Simulation summary

PBEsol+DMFT gives a substitutional copper impurity at the silicon site (Cu_Si) (site 2 of 3) in Fe11Si5 (No. 221) (1/10 substitution) a largest persistent d-electron local moment in the paramagnet of 2.378 Bohr magnetons and a largest instantaneous d-shell magnetic moment of 2.635 Bohr magnetons.